Calculated properties

| Formula | Space group | System | Method | Remark | Result |
|---|---|---|---|---|---|
| clean Al(111) | - | ordered monolayer of the phosphonic acid C6H7O3P (R-PO(OH)2 → RPO3H* + ½ H2, R = phenyl), coverage 4.84 molecules nm⁻², 2 per surface cell | rev-vdW-DF2 | not checked against measurements; a thicker slab binds a little more weakly | ΔE_rxn per molecule (vs uncoated surface + gas, negative if favourable) -2.78 eV; reaction energy per unit area relative to the uncoated surface and gas-phase molecules (negative = favorable) -13.4 eV/nm² |
| monoclinic ZrO2 | P21/c | Mn on Zr's site, charge 0, spin 3/2, about C1 symmetry, nucleus: Mn with 6 O at 1.84 to 2.16 Å, part of the defect and with the most spin | r2SCAN on HSE06 geometries | transition-metal guests' couplings missed their lab check; the orbital term is left out, and may be large | isotropic ⁵⁵Mn HFC a_iso -109 MHz; uniaxial hyperfine parameter b of manganese-55 (defined by A∥ = a + 2b) 4.52 MHz |
| hydroxylated (111)-oriented slab of bixbyite In2O3 with 3.4 bridged OH groups per nm² | - | O atom (bonded to C, and to In of the surface) of intact adsorbed HCOOH, surface coverage 0.56 nm⁻² | PBEsol ΔSCF on r2SCAN+rVV10 geometries | at best metastable, as a reacted form is lower | E_B(O 1s) (adsorbate-free surface E_vac = 0, calibrated to one experimental line) 535.23 eV; O 1s core-level shift with respect to the substrate line 1.17 eV |
| aluminium arsenide | F-43m, #216 | compressed along the [110] axis, cell otherwise free to relax | PBEsol | - | true stress in compression at 12% strain 16.6 GPa |